DFT results

| Compound | Symmetry | Case | Method | Remark | Result |
|---|---|---|---|---|---|
| GeO7Sc2Si | No. 8 | - | SevenNet-l3i5 (machine-learned potential) | - | lowest optical phonon at the zone centre (negative if imaginary) 89.67 cm⁻¹ |
| RhAl3 | Pm-3m | - | GGA-PBE | - | elastic constant C44 42.77 GPa; Poisson's ratio (Hill average) 0.352; longitudinal speed of sound in a polycrystal 6.146 km/s; transverse speed of sound in a polycrystal 2.938 km/s; elastic Debye temperature 403.1 K |
| rhombohedral BaBiO3 | R-3 | - | DFT-LDA | doubtful: it includes the strain energy of another functional's geometry | energy of formation -2.2 eV/atom |
| NbAl5 intermetallic | No. 167 | - | MACE-MPA-0 (machine-learned potential) | - | energy of formation -0.3 eV/atom |
| ZrHfN2 | Pmmn | - | SCAN | - | density of states within about 0.2 eV of the Fermi level 0.264 states/eV per atom |
| AlB2-type B2Hf | - | - | r²SCAN | without LO-TO splitting | top optical phonon 816 cm-1 |
| VS (vanadium sulfide) | No. 63 | - | HSE | - | calculated band gap 0.0 eV |
| ordered In0.5Al0.5N | No. 156 | +2% [0001] uniaxial strain, lateral dimensions fixed | PET-OMat-S (machine-learned potential) | - | energy relative to the unstrained cell 5.149 meV/atom; uniaxial stress, positive in tension 6.148 GPa |
| WRu intermetallic | No. 123 | - | GGA-PBEsol | - | density of states within about 0.4 eV of the Fermi level 0.907 states/eV per atom; energy relative to the R-3m order -90.70 meV/atom |
| ordered Hf0.5Ti0.5Se2 | No. 11 | P21/m chemical order, 50% hetero-pairs | r²SCAN | - | calculated band gap 0.6 eV |
| BiC2GaSc6 | No. 123 | - | PET-MAD-S 1.6 (machine-learned potential) | - | bulk modulus 97 GPa |
| AgH2N | No. 82 | pressure: 2 GPa | r²SCAN | - | volume 10 Å³/atom |